With PBEsol, we obtain for Sc₂MnAgC [P4/mmm, no. 123] (remark: not the ground state) a bulk modulus of 102 GPa. With PET-OMat-S (machine-learned potential), we obtain for Y₄CuZnGa₂ [R-3m, no. 166] a bulk modulus of 64 GPa. Calculations on MgMnCu₂N [P4/mmm, no. 123] with MACE-MPA-0 (machine-learned potential) (remark: not the ground state) yield a bulk modulus of 111 GPa. With PET-OMat-S (machine-learned potential), we obtain for HfIrSb [P-42m, no. 111] a bulk modulus of 144 GPa. Calculations on CaLi₂Ga [Fm-3m, no. 225] with HSE06 yield a bulk modulus of 30 GPa. Calculations on PtGe₄S₂Te₃ [Cm, no. 8] with SevenNet-l3i5 (machine-learned potential) yield a bulk modulus of 34 GPa. Calculations on KTaO₂ [R3m, no. 160] with PBEsol yield a bulk modulus of 157 GPa. With WC, we obtain for Cu₂HgSiSe₄ [I-42m, no. 121] a bulk modulus of 76 GPa. With MACE-MPA-0 (machine-learned potential), we obtain for ZrNb₂SiC₄ [P3m1, no. 156] a bulk modulus of 160 GPa. Calculations on Cs₂Ca₂PAs [P4mm, no. 99] with MACE-MPA-0 (machine-learned potential) yield a bulk modulus of 24 GPa. With PBEsol, we obtain for Pt₂Cu₂Mn [R-3m, no. 166] (in the Pt₂Cu₂Al lattice) a bulk modulus of 178 GPa. With PET-OMAD-S (machine-learned potential), we obtain for Sc2Al6AsP3 [Amm2] (remark: doubtful: it relaxed to a cell whose proportions differ from the given one's by over 8%) a bulk modulus of 68 GPa. With MEAM (force field), we obtain for V7Ni [Im-3m] a bulk modulus of 172 GPa. With PBEsol, we obtain for RuAl₂ [Fm-3m, no. 225] a bulk modulus of 135 GPa. Calculations on Fe₃CoNi₂ [C2/m, no. 12] with SevenNet-0 (machine-learned potential) yield a bulk modulus of 138 GPa. Calculations on CsK₅P₂ [P3m1, no. 156] with PBEsol yield a bulk modulus of 15 GPa. With r²SCAN+D3(BJ), we obtain for MoSTe [P6₃mc, no. 186] a bulk modulus of 54 GPa. Calculations on ZnIn₄As₄S [R3m, no. 160] with PET-OMAD-S (machine-learned potential) yield a bulk modulus of 55 GPa. Calculations on Sc₂NbSbO₈ [Cmmm, no. 65] with r²SCAN yield a bulk modulus of 199 GPa. Calculations on LiVOsSn [F-43m, no. 216] with r²SCAN yield a bulk modulus of 172 GPa. Calculations on CrNi6Sb [P4/mmm] with MACE-MPA-0 (machine-learned potential) yield a bulk modulus of 180 GPa. Calculations on Mg₆CuGa₂ [P-62m, no. 189] with r²SCAN yield a bulk modulus of 54 GPa. Calculations on Co₄Ga₃Ge [P4/mmm, no. 123] with PET-OMat-S (machine-learned potential) yield a bulk modulus of 161 GPa. Calculations on TiVS3Se [Pm] with r²SCAN+rVV10 yield a bulk modulus of 40 GPa. Calculations on infinite-layer nickelate GdNiO₂ with PBEsol yield a bulk modulus of 179 GPa. Calculations on tantalum monosulfide [P6₃/mmc, no. 194] with r²SCAN yield a bulk modulus of 209 GPa. Calculations on CaCo₂Ga₂ [I4/mmm, no. 139] with HSE06 yield a bulk modulus of 82 GPa. With MEAM (force field), we obtain for Mn2Fe3Ni5 [P4/mmm] a bulk modulus of 172 GPa. With PET-MAD-S 1.6 (machine-learned potential), we obtain for Rb2TaBr6 [Fm-3m] (on the lattice of Cs2TaBr6) a bulk modulus of 9 GPa. Calculations on RbErS₂ [P6₃/mmc, no. 194] with PET-OMat-S (machine-learned potential) yield a bulk modulus of 43 GPa. Calculations on La₄Ni₃PdO₁₀ [P-1, no. 2] with PET-OMat-S (machine-learned potential) yield a bulk modulus of 124 GPa. Calculations on CsVN₂ [Fd-3m, no. 227] with PET-MAD-S 1.6 (machine-learned potential) yield a bulk modulus of 107 GPa.